Within r²SCAN, a Cl_i center in rhodium (space group Fm-3m, no. 225) (lowest-energy site, Cl coordinated by 6 Rh) is found to have a lowest of the three local vibrational mode energies of Cl (host atoms fixed) of 50 meV, a Cl LVM energy (middle of 3 modes, fixed host) of 50 meV and a vibrational quantum hν of Cl in a rigid host (stiffest of three modes) of 50 meV.
Within r²SCAN, vacancy-trapped chlorine in platinum (space group Fm-3m, no. 225) (nearest neighbors of Cl: 9 Pt) (remark: run without spin, though r2SCAN would give the crystal moments) is found to have a lowest of the three local vibrational mode energies of Cl (host atoms fixed) of 23 meV, a Cl LVM energy (middle of 3 modes, fixed host) of 23 meV and a vibrational quantum hν of Cl in a rigid host (stiffest of three modes) of 27 meV.
Within r²SCAN, Cl trapped at a vacancy of Ti in TiN (space group Fm-3m) (Cl next to 6 N and 4 Ti) is found to have a lowest of the three local vibrational mode energies of Cl (host atoms fixed) of 38 meV, a Cl LVM energy (middle of 3 modes, fixed host) of 38 meV and a vibrational quantum hν of Cl in a rigid host (stiffest of three modes) of 51 meV.